According to MVS, the (1 0 0) face of CaIrPtSi2 (P4/nmm) (6.1 Å slab) has a work function of 3.97 eV. According to r²SCAN+rVV10, germanium substituting for tungsten (Ge(W)) in ZnWO4 (P2/c) (1 out of 4) has a net spin moment of the cell of 2 μB and a largest spin moment on one atom of 0.737 μB. At the r²SCAN+D3(BJ) level, gold substituting for cadmium (Au(Cd)) in B1 CdSe (1 out of 16) (remark: doubtful: it includes the strain energy of another functional's geometry) shows a substitution energy of 1.80 eV. At the r2SCAN level, the (11-20) face of Fe3Co5 (P3m1) (4.9 Å slab) (remark: doubtful: the cells may differ in a second way, such as a distortion that only some of them made, so their differences needn't come from the stated change) shows a density of states within about 0.2 eV of the Fermi level of 0.813 states/eV per atom, a spin polarisation near the Fermi level of -58.97 % and a largest spin moment on one atom of 3.211 μB. At the PBEsol level, a (110)-oriented film of HgTl (thickness ~11 Å, Li replacing the outermost Hg atoms) shows a mean distance to the nearest neighbour of 2.989 Å, a height between the outermost atoms of 7.442 Å and a distance from a replaced site to the nearest atom of the rest of the film of 2.904 Å. At the r²SCAN+SOC level, platinum substituting for titanium (Pt(Ti)) in AlB2-type TiB2 (P6/mmm) (1 out of 8) shows a substitution energy of 5.61 eV. At the r2SCAN level, the (0001) face of Rh7Pt2 (P-31m) (6.6 Å slab) shows a mean distance to the nearest neighbour of 2.670 Å, a distance between the film's outermost nuclei of 4.349 Å and a shortest distance between two atoms of 2.665 Å. At the r2SCAN level, the neutral selenium self-interstitial (Se(i)) in TaW3SSe7 (Pm) (simulation box of 24 atoms) (remark: doubtful: the cells may differ in a second way, such as a distortion that only some of them made, so their differences needn't come from the stated change) shows a density of states within about 0.4 eV of the Fermi level of 0.233 states/eV per atom. According to PBEsol, WTi2SiC4 (Pm) has a density of states within about 0.4 eV of the Fermi level of 0.358 states/eV per atom. At the BEEF-vdW level, the (1 1 0) face of LiMgPdSn-type CrFeCoGe (8.0 Å slab) (remark: doubtful: it includes the strain energy of another functional's geometry) shows a surface energy of 1.91 J/m2. According to PBEsol, a neutral rhodium-site vacancy (V(Rh)) in FeRhPdZn (F-43m) (32-atom supercell, referenced to the pure elements) has a formation energy of 1.51 eV. According to r²SCAN+rVV10, iron substituting for antimony (Fe(Sb)) (site 2 of 4) in Sb4Te3 (R-3m) (1 out of 32) (remark: doubtful: the moment doesn't fit the electron count, so bands are partly filled on this k-mesh) has a net spin moment of the cell of 3.954 μB and a largest spin moment on one atom of 3.414 μB.